Calculated properties

[DFT (r2SCAN)] V-Ru-Fe compound V₃Ru₂Fe₂ (space group No. 166), (0001) facet, 17.7 Å thick layer (remark: doubtful): specific surface energy = 2.71 J m⁻²
[PBEsol+DMFT] barium iron niobium oxide Ba₂FeNbO₆ (space group No. 123) (remark: not the ground state): maximum long-time d-shell magnetic moment in the paramagnetic phase = 4.576 μ_B, largest instantaneous d-electron local moment = 4.622 μ_B
[DFT (r2SCAN)] B1 Co1 N1 Sc1 (space group No. 129), In dopant on a Sc site (In_Sc), substituted fraction x = 1/8: unit-cell parameter a = 3.330 Å, cell parameter along the c axis = 7.222 Å, mean dopant–neighbour distance over the 5 closest atoms = 2.424 Å, change in cell volume per atom = 0.953 %
[SevenNet-0 (machine-learned potential)] tin silicide Sn₃Si₅ (space group No. 6), neutral O interstitial (Oᵢ), 32-atom supercell, Sn-rich conditions: E_f = -2.61 eV
[DFT (r2SCAN)] barium molybdenum telluride BaMo₆Te₈ (space group No. 148), neutral Mo vacancy (V_Mo), 30-atom host supercell (remark: doubtful: the average over energy may be far from the value at the Fermi level itself, and can even change the other way): average DOS within approximately ±0.4 eV of the Fermi level = 0.358 states/eV per atom
[DFT (PBEsol)] Hg2 Mg2 S1 Se3 (space group No. 6): incompressibility = 51 GPa
[DFT (r2SCAN)] Fe-Ni-Ga compound FeNi₆Ga (space group No. 123): average DOS within approximately ±0.4 eV of the Fermi level = 0.551 states/eV per atom, spin polarization near the Fermi level = -46.23 %, largest local spin magnetic moment μ_spin = 3.217 μ_B
[hybrid DFT (HSE06)] C1 Cr3 N1 (space group No. 63), P dopant on a N site (P_N), substituted fraction x = 1/6: ΔE_sub = 2.39 eV
[PBEsol+DMFT] Sc-Fe-Zn compound Sc₅FeZn₄ (space group No. 123): maximum long-time d-shell magnetic moment in the paramagnetic phase = 0.219 μ_B, largest instantaneous d-electron local moment = 1.685 μ_B, mass enhancement m*/m = 1.040
[revM11] In2 Mn1 O8 Te1 (space group No. 65): calculated maximum bandgap in the neighbourhood of the Fermi energy = 7.415 eV, calculated energy gap between occupied and unoccupied states = 7.415 eV, largest local spin magnetic moment μ_spin = 3.066 μ_B
[hybrid DFT (HSE06)] lanthanum cobalt palladium antimonide LaCoPdSb₂ (space group No. 129), (110) facet, 6.8 Å thick layer (remark: doubtful: it includes the strain energy of another functional's geometry): specific surface energy = 1.09 J m⁻²
[optPBE-vdW] cesium mercury indium telluride CsHg₂InTe₄ (space group No. 23), neutral Hg interstitial (Hgᵢ), 32-atom supercell, referenced to the pure elements (remark: doubtful: it includes the strain energy of another functional's geometry): E_f = -0.09 eV